DFT results

We ran DD-r²SCANH on CaC2 (I4/mmm) and found that its calculated E_gap is 3.70 eV.
We ran DFT-PBE on Ca2CrNbO6 (P21/c) and found that its calculated minimum direct band gap is 1.26 eV.
We ran DFT (r2SCAN) on CeFe10Al2 (No. 12) and found that its formation enthalpy is -0.05 eV/atom.
We ran r²SCAN+rVV10 on CsMn4As3 (P4/mmm) and found that its density is 5.18 g/cm³, its E_compound − E_competing phases is -60 meV per atom and its cohesive energy is 3.56 eV/atom.